Within revPBE, B2 RuAl is found to have a DOS near EF (about ±0.2 eV) of 0.801 states/eV per atom and a mean carrier speed at the Fermi energy of 5.509 10⁵ m/s.